Computed values

formula	space group	system	method	remark	result
bare Ge(100), with buckled dimers (p(2×2))	-	O atom (bonded to C and Si, and to Ge of the surface) of intact adsorbed SiMe3(OMe), coverage 0.78 per nm²	r2SCAN+rVV10	-	bonded O–C distance 1.45 Å; bonded O–Si distance 1.72 Å; d(O–Ge_surf) 2.10 Å; height z (z = 0 at the top heavy atom of the adsorbate-free surface) 1.2 Å
Al₇BN₈	Cm	Al-site Ru, ordered alloy, 4b site with 4 N nearest neighbors at an average distance of 1.90 Å, chemical potentials set to those of the pure elements	HSE06	a hybrid suits this metal reservoir poorly; not checked against measurements	energy of formation for net charge -1 with the electron chemical potential at the VBM 8.77 eV; energy of formation for net charge -2 with the electron chemical potential at the VBM 12.79 eV; energy of formation for net charge -3 with the electron chemical potential at the VBM 17.08 eV
MgO	Fm-3m	Sc on Mg's site next to Sc on Mg's site, charge 0, spin 1, about D2h symmetry, nucleus: Mg with 6 O at 2.08 to 2.15 Å, 2.95 Å from the atom with the most spin, mean of 4 alike	HSE06	the isotropic part lacks core polarization	principal value of A(²⁵Mg) with the lowest magnitude 0.12 MHz; principal value of A(²⁵Mg) with the second-largest magnitude 0.18 MHz; largest-magnitude principal value of the ²⁵Mg hyperfine tensor -0.57 MHz
amorphous Ga-Zn-O with Ga:Zn = 1:1	-	Ga atom (neighbours O at 1.84, 1.89 and 1.89 Å; H at 1.60 Å; nearest metal Zn at 2.84 Å; 1.6 Å from the defect) at an O vacancy holding one H (charge 0; as H on metal; the missing O was bonded to 2 Ga and 2 Zn; nearest metals Ga at 1.7 Å, Ga at 1.9 Å, Zn at 2.2 Å, Zn at 2.4 Å and Zn at 3.5 Å)	r2SCAN	a learned potential made the glass; this form is never the stable one in HSE06	integrated s spin density within the atom's PAW sphere 0.015 electrons; p component of the local spin magnetization in the PAW sphere 0.020 electrons; local d spin magnetization in the PAW sphere 0.003 electrons
GaN(0001):F (3 F per 4 top Ga)	-	ligand transfer F* + SiHCl(CH3)2 → Cl* + SiHF(CH3)2, which hands Cl to a top Ga atom (originally bonded to 3 N and 3 F), cell area 1.40 nm²	transition-state theory on r2SCAN+rVV10	this method missed its lab check on barriers; a barrierless path may exist; a higher saddle may lie on the way; the polar slab has an unscreened field; the products lie above the transition state	log10 k (k in s⁻¹) at 150 °C, starting from the adsorbed state 6.8; log10 k (k in s⁻¹) at 250 °C, starting from the adsorbed state 7.8; log10 k (k in s⁻¹) at 350 °C, starting from the adsorbed state 8.5
alpha-germanium selenide	-	Ge-site Bi	r2SCAN+rVV10 with HSE06 band edges	this method missed its lab check	highest stable defect charge state 1 e; lowest stable charge state -1 e
the reaction H2* → 2 H* on Si-terminated MnP-type RhSi(011) (axes b < a < c) precovered with 8.8 Cl per nm²	-	1.58 nm² cell	optB88-vdW//rev-vdW-DF2	the same calculation in rev-vdW-DF2 missed its lab check on clean surfaces' barriers	barrier height from the adsorbed reactant to the transition state 0.16 eV; reverse reaction barrier with respect to separately adsorbed products 0.63 eV; TS energy vs. gas-phase reactant 0.06 eV
aqueous HCl-assisted H₂O₂ oxidation of the Ge-H bond of Ge(GeH₃)₃-H, a cluster model for germanium	-	3 additional explicit water molecules, 1 M preassociated etchant, single-step oxidation	ωB97M-V/SMD//B3LYP-D4	this method missed its lab check; ωB97M-V's barriers for Ge and SiGe are far above those from measured etch rates	ΔE‡_elec(gas) contribution to ΔG‡ (25 °C) 70.2 kJ mol⁻¹; continuum solvation term of the activation Gibbs energy ΔG‡ at 25 °C 4.0 kJ mol⁻¹; zero-point vibrational energy (ZPVE) contribution to the Gibbs energy of activation at 25 °C -3.9 kJ mol⁻¹; thermal enthalpy component of the free energy barrier at 25 °C 2.5 kJ mol⁻¹; entropic barrier −TΔS‡ at 25 °C 50.4 kJ mol⁻¹
sublimation 1/2 In2(mmp)2(Me)4(s) → InC7H17O2(g)	-	molecular crystal, space group P21/c, Z = 2 in the primitive cell	rev-vdW-DF2	this method missed its lab check on differences between like compounds; probably too high, as the crystal has no thermal expansion or disorder	molar entropy of sublimation at T = 298 K and p = 1 bar 221 J/(mol K)
polar o-ZrO₂ with 6.25% of the cations replaced by Er and 1.56% of the O sites left vacant as compensation	-	(001)-oriented film at -2% epitaxial strain, biaxial, one Zr₃₀Er₂O₆₃ special quasirandom structure, uniform switching through the Pbcm phase, oxygen ions passing through the cation planes	r2SCAN+rVV10	this method missed its lab check; real films switch at far lower fields	intrinsic coercive field from the maximum slope of the switching path, forward 17.2 MV/cm; backward intrinsic coercive field (maximum-slope estimate from the switching path) 15.3 MV/cm
bare monoclinic ZrO₂(001) slab	-	etch step *Zr + *OH + HCl(g) → *Zr-Cl + H2O(g) (HCl turning OH into H2O; once the site has reacted with 1 HCl), in-plane cell area of 1.07 nm²	r2SCAN+rVV10	not checked against measurements; the reference surface relaxed to a lower form; the surface is metastable, as it has a lower form	adsorption energy ΔE_ads of the unreacted species (more negative = more strongly bound) -0.63 eV; ΔE_rxn with reactants and products at infinite separation -0.14 eV; reaction energy from separated reactants to adsorbed products -0.30 eV
Al(CH3CH(CH2)CH3)2 adsorbed on Al/Cu-terminated θ-CuAl2(101)	-	-	rev-vdW-DF2	-	minimum bond length from adsorbed-species aluminum to surface copper 2.43 Å; shortest aluminum-aluminum bond from adsorbate to surface 2.96 Å; Al-C bond length of the adsorbed species 1.99 Å; r_max(C–C), adsorbate-internal bonds 1.54 Å
tetragonal MoSi₂(110) ∥ α-quartz SiO₂(0001) (O-terminated) coincidence interface with Mo on an Si site	-	antisite coverage of 1 per 1.59 nm², lattice matching 9:7 (surface cells), θ = 19°, ε(SiO₂) = 4.4%, 4%	r2SCAN	not checked against measurements; an idealized interface, with no sites tried inside the SiO2; the partner has distorted; the fracture surfaces are metastable; the conductor would break within itself first; the bare oxygen-rich face may have a lower form	free-surface segregation energy in MoSi₂, antisite on the MoSi₂ fracture surface, referenced to a bulk substitutional site (negative if bound) -3.14 eV
InN (P63mc) with Ge on 6.25% of the In sites (2.0×10²¹ cm⁻³)	-	periodic array of neutral dopants, at the undoped r2SCAN lattice, no spin-orbit coupling	TASK on r2SCAN geometries	not checked against measurements	electron–dopant coupling strength (RMS matrix element × cell volume, Δk = 0.55 Å⁻¹, 1.44 eV from the CB edge) 63 eV Å³
diamond (carbon)	-	interstitial N atom, spin magnetic moments of 1 and 0 μB in charge states 0 and -1, respectively	HSE06	such values missed their lab check	luminescence band width at 0 K for capture of an electron by the defect with charge 0 0.17 eV; emission linewidth at 0 K for hole capture by the -1 charge state 0.17 eV
amorphous Ga-Zn oxide (Ga:Zn = 1:5)	-	O atom (bonded to 4 Zn; 3.15 Å from the defect) at an O vacancy (charge +2; the missing O was bonded to 1 Ga and 2 Zn; nearest metals Zn at 2.2 Å, Zn at 2.3 Å, Ga at 2.7 Å, Ga at 3.1 Å and Zn at 3.3 Å)	r2SCAN	not checked against measurements; a learned potential made the glass; includes a lasting rearrangement of the glass; without the cell's charged background, about 0.2 eV higher per unit of positive charge; with the core hole its sign may differ	initial-state O 1s binding energy relative to the average for oxygen in the defect-free film 0.20 eV; initial-state O 1s core-level binding energy shift relative to the same atom in the defect-free structure 0.32 eV
Ni₂Al₃	P3̄m1	S bound to the Ni vacancy, S adjacent to 7 Al	r2SCAN	-	partial charge on sulfur from Bader analysis -1.89 e; sulfur atomic volume V from Bader partitioning 23.5 Å³
amorphous phase of In-Ga-Zn-O with 3:1:1 cation stoichiometry	-	In atom (with a share of the trapped electrons; neighbours O at 2.15, 2.17, 2.23, 2.32 and 2.33 Å; nearest metal Ga at 3.03 Å; 1.99 Å from the defect) at an O vacancy with one H 2.2 Å away (charge -1; as H on metal; the missing O was bonded to 4 In; the metals nearest to the vacant site are In at 1.8 Å, In at 2.0 Å, In at 2.4 Å, In at 2.6 Å and In at 3.7 Å)	r2SCAN ΔSCF	not checked against measurements; a learned potential made the glass; it may ionize in a larger cell; metals trap two of the electrons, and in HSE06 such forms are almost never as stable as charge +1; without the cell's charged background, about 0.2 eV higher per unit of positive charge	XPS chemical shift ΔEb of the In 3d level relative to its mean in the defect-free film -0.24 eV
bare GaAs (001) face with the α variant of the centered 4×4 reconstruction	-	reaction H2O(g) → OH* + H* (dissociative adsorption; OH goes to the Ga atom and H to the As atom) at the two atoms of one dimer (bare Ga and bare As), dimer at the centre of its block, simulation cell of 1.28 nm²	r2SCAN+rVV10	this method missed its lab check on barriers	Ea (relative to the adsorbed state) 1.35 eV; TS energy vs. separated reactants 0.62 eV; reverse activation energy 0.95 eV
elementary step CNH₂* → NH₂* + C* on Ti₅Si₃(0001) with mixed Si/Ti termination	-	-	harmonic transition-state theory on RPBE//rev-vdW-DF2	the program warned about an electronic state; an adsorbed atom has sunk below the surface; a lower path, on which other bonds change too, may exist	log10 of the site-normalized backward rate constant in s⁻¹ at unit coverages, 300 °C -22.1
the gas-phase protolysis SiCl(CH3)3 + HBr → SiBrCl(CH3)2 + CH4	-	-	transition-state theory with Eckart tunneling on ωB97M-V//ωB97X-D3(BJ)	this method missed its lab check on rates	log10 of the high-pressure-limit rate constant (cm³ molecule⁻¹ s⁻¹) at 100 °C -33.9; log10 of the high-pressure-limit rate constant (cm³ molecule⁻¹ s⁻¹) at 200 °C -29.6; log10 of the high-pressure-limit rate constant (cm³ molecule⁻¹ s⁻¹) at 300 °C -26.7; log10 of the high-pressure-limit rate constant (cm³ molecule⁻¹ s⁻¹) at 400 °C -24.7
orthorhombic (Pca2_1) Hf₀.₅Zr₀.₅O₂(001) ferroelectric capacitor with Ta-terminated TaN(111) electrodes at zero bias	-	8 cation layers thick, ordered alloy, rock-salt TaN strained to match the film, abrupt interfaces, single domain, polarization referenced to cubic fluorite, 1/2 extra O per outermost cation at the top interface, polarization pointing toward that interface	LDA on r2SCAN+rVV10 geometries	not checked against measurements; an electrode reconstructed; an electrode reconstructed in the reference capacitor; includes any change in the interface's reconstruction	formation energy of the O-rich interface from the stoichiometric one, referenced to O₂ at 0 K without correction -4.97 eV per O added
a 2-atom Sb cluster on bare TiC(100)	-	lowest form found, unreacted with the surface	r2SCAN+rVV10	this method missed its lab check	energy gain per atom on clustering of isolated adatoms (positive if clustering is favorable) 0.55 eV; E_(N−1) + E1 − EN (adsorbed clusters and isolated adatom) 1.11 eV; Eb/n relative to isolated gas-phase atoms (positive = bound) 3.26 eV
O vacancy holding one H in amorphous In-W oxide (In:W = 5:1)	-	mean over 4 sites with 3 In around the site, Fermi level at the conduction band minimum, against ½O2 and ½H2	HSE06	a learned potential made the glass; not checked against measurements; single trapped electrons weren't searched, and may be lower in hybrids	E_form, charge state +1 3.04 eV